Computed values

Mo(110) (clean) vs. a-SiO2 (4.1 OH nm⁻²), initial uptake of MoO2Cl2 after the inhibitor trimethoxy(phenyl)silane (100 Pa; a layer with a one-molecule gap in each cell wherever it stays), precursor supplied at 10 Pa by transition-state theory on optB88-vdW//r²SCAN+rVV10 (no better than guessing on published processes) (remark: r2SCAN+rVV10 missed its lab check on sticking probabilities; first steps on ideal surfaces, not a film's selectivity; one patch of a glass that a learned potential made; the slab has a lower form; this approach missed its lab check on selectivity; uptake on Mo(110) may be too high) → log10 of the Mo(110)/SiO2 uptake rate ratio at 250 °C 2.7